{"formula": "orthorhombic YF₃", "sg": "Pnma, #62", "case": "interstitial carbon (Cᵢ)", "xc": "hybrid DFT (HSE06)", "remark": "the guest may have taken a host atom's site; this charge state isn't settled", "distance from the C atom to its nearest neighbour, Y (charge -3) [Å]": 2.25}